Computed values

With r²SCAN, we obtain for GeSi3 [Pmmn, orthorhombic] a lattice parameter a of 3.888 angstrom, a unit-cell parameter b of 7.775 angstrom and a unit-cell parameter c of 5.485 angstrom.

With HSE, we obtain for the (110) surface plane of PbSSe2Sn2 [I4/mmm, tetragonal] (5.9-Å-thick slab) a calculated energy gap of 1.3 eV.

With GGA-PBEsol, we obtain for a thin film exposing the (11-20) face of Ga4N3P (slab thickness of about 8 Å, indexed in the ordered cell, P atoms nearest the surface replaced with As) a VBM depth below vacuum of 4.8 eV.

Calculations on the point defect Ge(Ta) in wolframite InO4Ta [P2/c, monoclinic] (site fraction 1/4) with MS-B86bl yield a calculated widest band gap in the vicinity of the Fermi level of 3.246 eV and a calculated gap between the highest occupied and lowest unoccupied levels of 0.069 eV.

Calculations on the (110) surface plane of MnV4W3 [P4/mmm, tetragonal] (6.4-Å-thick slab) with r2SCAN+rVV10 yield a surface energy of 3.6 J m-2.

Calculations on Li2SrPH [Cmcm] with r²SCAN yield a directional harmonic mean hole mass ⟨1/mh*⟩⁻¹ of 0.475 m_e, a Hill-averaged shear modulus GH of 34.51 GPa, a Hill-averaged Young's modulus of 81.59 GPa, an ω_max(Γ) of the simulation cell of 1014 cm^-1, a νH of 0.182 and a longitudinal wave velocity of the polycrystalline aggregate of 5.716 km/s.

With HISS, we obtain for the (010) surface of Ca6O5F [C2/m] (5.1 Å film) a work function φ of 2.4 eV.

With r²SCAN, we obtain for the point defect In(Al) (next to 2 P and 2 Sb) in Al2Ga4P3Sb3 [Cm, monoclinic] (site fraction 1/6) an energy of substitution of 0.3 eV.

Calculations on Fe5Ir4 [I4/mmm, tetragonal] with GGA-PBEsol (remark: not the ground state) yield a volume per atom of 12 Å³ per atom.

With r2SCAN-L, we obtain for the point defect As(Sb) in Al2In2P3Sb [R3m, rhombohedral] (site fraction 1/4) (remark: doubtful: it includes the strain energy of another functional's geometry) an energy of substitution of -0.9 eV.

With v2-sregTM, we obtain for a neutral Nb vacancy (site 2 of 3) in TaNb3O10 [P1] (28-atom cell) a net spin magnetic moment per cell of 1.017 μB and a largest on-site spin moment of 0.467 μB.

Calculations on a neutral Ca interstitial in CaTeO4 [I41/a] (24-atom cell, from the pure elements) with GGA-PBEsol yield a formation energy of -2.7 eV.

With GGA-PBEsol, we obtain for Ca2ZnO3 [Immm] a volume per atom of 12 Å³ per atom.

Calculations on the neutral point defect F(i) in F6HgLiRb [P312, trigonal] (27-atom supercell) with r²SCAN yield a maximum atomic displacement in the host lattice of 0.585 angstrom.

With GGA-PBEsol, we obtain for Co9B2CSn3 [P-3m1] a density of states within about 0.4 eV of the Fermi energy of 0.803 states/eV per atom and an enthalpy of mixing ΔH_mix from the Pm-3m end members Co3BSn and Co3CSn of -9.283 meV atom⁻¹.

With HISS, we obtain for perovskite GdO3Sc a calculated energy gap of 7.1 eV.